Compound	System	Method	Remark	Solute-induced change in the work of separation per solute atom in the Rice-Wang model, solute on the TiN side after fracture (negative = embrittling) [eV]
P substituting for Si at the coincidence interface of C54 TiSi2(001) with Ti-terminated TiN(111)	one solute atom per 1.38 nm², matched at 7:19 surface cells, rotated by 4.2°, TiN strained by -3.1% and -3.6%, with a the shortest axis and c the longest	DFT-PBEsol	the same calculation in r2SCAN missed its lab check; an idealized interface, with no sites tried inside the TiN; the host has moments that may be an artifact; the interface was relaxed in a higher electronic state; the conductor would break within itself first	-0.13